Calculated properties

optB88-vdW//rev-vdW-DF2 predicts that the reaction Ni(CH2CHCH2)(Cp)* → Ni(Cp)* + CH2CHCH2* on Al/Ni-terminated NiAl(110) precovered with 12.8 Al per nm² (0.94 nm² cell) (remark: the same calculation in rev-vdW-DF2 missed its lab check on clean surfaces' barriers; DFT didn't follow the whole path; it binds differently on the clean surface; the clean surface's value is doubtful) has an E_TS(covered) − E_TS(clean), both relative to the gas phase of -1.03 eV.

B2GP-PLYP-D3(BJ)//ωB97X-D3(BJ) gives the gas-phase dissociative ionization e⁻ + HfCpH3 → HfCpH2⁺ + H + 2 e⁻ (remark: not checked against measurements) a 0 K thermochemical limit for the reaction of 9.62 eV.

ωB97M-V/SMD//B3LYP-D4 with no outer waters gives [Cd(C2H3N3)(H2O)5]²⁺ in aqueous solution (octahedral, singlet, ligand bound by 1 ring N, protonated at ring N; ligand, in any protonation state: 1,2,4-triazole) a Cd–N(ring) WBI of 0.17, a lowest Cd–O(H2O) WBI of 0.09 and a largest Cd–water Wiberg bond order of 0.11.

B2GP-PLYP-D3(BJ)//ωB97X-D3(BJ) gives Li(O2CH) → Li + O2CH (gas phase) (remark: not checked against measurements) a ΔE_diss(0 K) of 5.43 eV.